At the DLPNO-CCSD(T)/CBS//B3LYP-D4 plus ωB97M-V/SMD solvation with no outer waters and a literature proton hydration energy level, the reaction [Au(SO4)(H2O)]⁻(aq) ⇌ [Au(SO4)(OH)]²⁻(aq) + H⁺(aq) (ligand, in any protonation state: sulfate) (remark: the same calculation in ωB97M-V/SMD missed its lab check; the method's mean absolute error on like measurements is 4.4 log units) shows a pK_a at 25 °C of 6.0.
According to PBE0-D3(BJ)/SMD//B3LYP-D4 with no outer waters and a literature proton hydration energy, the formation of [B(C3H2O4)(OH)2]⁻ from aqueous [B(C3H3O4)(OH)2(H2O)] with release of H2O and H⁺ (ligand, in any protonation state: malonate) (remark: the same calculation in ωB97M-V/SMD missed its lab check; the method's mean absolute error on like measurements is 4.1 log units) has a pK_a at 25 °C of -5.1.
According to DLPNO-CCSD(T)/CBS//B3LYP-D4 plus ωB97M-V/SMD solvation with no outer waters and a literature proton hydration energy, the reaction [Bi(HSO4)(H2O)7]²⁺ ⇌ [Bi(SO4)(H2O)6]⁺ + H2O + H⁺ in aqueous solution (ligand, in any protonation state: sulfate) (remark: the same calculation in ωB97M-V/SMD missed its lab check; the method's mean absolute error on like measurements is 4.4 log units) has a pK_a at 25 °C of -6.1.
At the r²SCAN-D4/SMD//B3LYP-D4 with 12 explicit outer waters level, the reaction [La(C2HO4)(H2O)7]²⁺ ⇌ [La(C2O4)(H2O)6]⁺ + H2O + H⁺ in aqueous solution (ligand, in any protonation state: oxalate) (remark: the same calculation in ωB97M-V/SMD missed its lab check; the method's mean absolute error on like measurements is 2.6 log units) shows a pK_a at 25 °C of -1.4.
At the PBE0-D3(BJ)/SMD//B3LYP-D4 with 12 explicit outer waters level, the reaction [TaO(C3H2O4)(OH)2(H2O)]⁻(aq) ⇌ [TaO(C3H2O4)(OH)3]²⁻(aq) + H⁺(aq) (ligand, in any protonation state: malonate) (remark: the same calculation in ωB97M-V/SMD missed its lab check; the method's mean absolute error on like measurements is 2.2 log units) shows a pK_a at 25 °C of 5.2.
According to LC-ωPBE-D3(BJ)/SMD//B3LYP-D4 with no outer waters and a literature proton hydration energy, the aqueous equilibrium [Cd(C3H3O4)(H2O)5]⁺ + H2O ⇌ [Cd(C3H2O4)(H2O)6] + H⁺ (ligand, in any protonation state: malonate) (remark: the same calculation in ωB97M-V/SMD missed its lab check; the method's mean absolute error on like measurements is 4.1 log units) has a pK_a at 25 °C of 10.4.
At the ωB97M-V/SMD//B3LYP-D4 with 12 explicit outer waters plus a DLPNO-CCSD(T) correction found without them level, the proton dissociation step [Au(NO3)(H2O)3]^2+ <=> [Au(NO3)(OH)(H2O)2]^+ + H^+ in water (ligand, in any protonation state: nitrate) (remark: the same calculation in ωB97M-V/SMD missed its lab check; the method's mean absolute error on like measurements is 1.9 log units) shows a pK_a at 25 °C of -3.6.
At the r²SCAN-D4/SMD//B3LYP-D4 with no outer waters and a literature proton hydration energy level, the aqueous equilibrium [Bi(C6H5O7)(H2O)4] ⇌ [Bi(C6H4O7)(H2O)3]⁻ + H2O + H⁺ (ligand, in any protonation state: citrate) (remark: the same calculation in ωB97M-V/SMD missed its lab check; the method's mean absolute error on like measurements is 4.0 log units) shows a pK_a at 25 °C of 6.4.
According to ωB97M-V/SMD//B3LYP-D4 with 12 explicit outer waters, the aqueous equilibrium [Cr(C6H4O2)(H2O)4]⁺ ⇌ [Cr(C6H4O2)(OH)(H2O)3] + H⁺ (ligand, in any protonation state: catecholate) (remark: this method missed its lab check; the method's mean absolute error on like measurements is 1.6 log units) has a pK_a at 25 °C of 6.3 and a standard free energy of reaction (ΔG°_r, 25 °C) of 36.1 kJ mol⁻¹.
At the LC-ωPBE-D3(BJ)/SMD//B3LYP-D4 with no outer waters and a literature proton hydration energy level, the aqueous equilibrium [Pt(C2HO4)(H2O)3]⁺ ⇌ [Pt(C2O4)(H2O)2] + H2O + H⁺ (ligand, in any protonation state: oxalate) (remark: the same calculation in ωB97M-V/SMD missed its lab check; the method's mean absolute error on like measurements is 4.1 log units) shows a pK_a at 25 °C of -6.6.
According to LC-ωPBE-D3(BJ)/SMD//B3LYP-D4 with no outer waters and a literature proton hydration energy, the protolytic equilibrium [Sc(C6H5O7)(H2O)4] ⇌ [Sc(C6H5O7)(OH)(H2O)3]⁻ + H⁺ in aqueous medium (ligand, in any protonation state: citrate) (remark: the same calculation in ωB97M-V/SMD missed its lab check; the method's mean absolute error on like measurements is 4.1 log units) has a pK_a at 25 °C of 10.3.
At the ωB97M-V/C-PCM//B3LYP-D4 with no outer waters and a literature proton hydration energy level, the reaction [Ru(C3H2O4)2(H2O)2]⁻(aq) ⇌ [Ru(C3H2O4)2(OH)(H2O)]²⁻(aq) + H⁺(aq) (ligand, in any protonation state: malonate) (remark: the same calculation in ωB97M-V/SMD missed its lab check) shows a pK_a at 25 °C of 5.4.
According to r²SCAN-D4/SMD//B3LYP-D4 with no outer waters and a literature proton hydration energy, [Ba(C6H6O7)(H2O)8](aq) ⇌ [Ba(C6H5O7)(H2O)5]⁻(aq) + 3 H2O + H⁺(aq) (ligand, in any protonation state: citrate) (remark: the same calculation in ωB97M-V/SMD missed its lab check; the method's mean absolute error on like measurements is 4.0 log units) has a pK_a at 25 °C of 3.3.
At the ωB97M-V/C-PCM//B3LYP-D4 with no outer waters and a literature proton hydration energy level, the proton dissociation step [Co(C2H4NO2)(H2O)4]^2+ <=> [Co(C2H4NO2)(OH)(H2O)3]^+ + H^+ in water (ligand, in any protonation state: glycinate) (remark: the same calculation in ωB97M-V/SMD missed its lab check) shows a pK_a at 25 °C of -5.8.
According to LC-ωPBE-D3(BJ)/SMD//B3LYP-D4 with no outer waters and a literature proton hydration energy, [Mg(HSO4)(H2O)5]⁺(aq) = [Mg(SO4)(H2O)5](aq) + H⁺(aq) (ligand, in any protonation state: sulfate) (remark: the same calculation in ωB97M-V/SMD missed its lab check; the method's mean absolute error on like measurements is 4.1 log units) has a pK_a at 25 °C of -0.6.
According to PBE0-D3(BJ)/SMD//B3LYP-D4 with 12 explicit outer waters, the formation of [Cd(C3H2O4)(OH)(H2O)4]⁻ from aqueous [Cd(C3H2O4)(H2O)6] with release of H2O and H⁺ (ligand, in any protonation state: malonate) (remark: the same calculation in ωB97M-V/SMD missed its lab check; the method's mean absolute error on like measurements is 2.2 log units) has a pK_a at 25 °C of 5.8.